Compound; System; Theory; Largest Cl-Sn-Cl angle [degrees]
gaseous SnCl3Br⁺; doublet, cation of: bromotrichlorotin; ωB97X-D3(BJ); 120